{"compound": "CuAlSSe", "space_group": "Cc, #9", "system": "As(S) center, 1 of 10 replaced", "method": "PBEsol", "substitution energy [eV]": 2.09}
{"compound": "ZrTeSe4", "space_group": "C2/m, #12", "system": "nanosheet, 1L nanosheet", "method": "r²SCAN+D3(BJ)", "orientationally averaged effective hole mass (harmonic average) [m_e]": 0.279}
{"compound": "Ga3Al3P5Sb", "space_group": "Cm, #8", "system": "Mg(Al) center (site 1 of 3), 1 of 9 replaced", "method": "vdW-DF-C09", "remark": "doubtful: it includes the strain energy of another functional's geometry", "substitution energy [eV]": 0.63}
{"compound": "ordered Sr0.25Ca0.75Se", "space_group": "Imma, #74", "method": "r2SCAN", "CBM effective mass [m_e]": 0.40}
{"compound": "HfIr3Ge4", "space_group": "Pm, #6", "method": "PBEsol", "theoretical bandgap [eV]": 0.00}
{"compound": "Sc2AlN3", "space_group": "Pmmn, #59", "system": "Ga(Sc) center (site 2 of 2), 1 of 16 replaced", "method": "r2SCAN", "unit-cell parameter a [angstrom]": 3.052, "lattice parameter b [angstrom]": 4.408, "unit-cell parameter c [angstrom]": 9.186, "average bond length at the dopant site (6 nearest neighbors) [angstrom]": 2.169, "ΔV/V (per-atom volumes) [%]": -0.773}
{"compound": "LaTi2B2", "space_group": "Fmmm", "method": "MACE-MPA-0 (machine-learned potential)", "volume [A^3/atom]": 16.9}
{"compound": "tetragonal PbTiO3", "space_group": "P4mm", "system": "Se substituting for Pb, 1 in 6", "method": "optB88-vdW", "theoretical largest spacing between adjacent energy levels near the Fermi level [eV]": 0.954, "theoretical E_gap (HOMO-LUMO) [eV]": 0.711}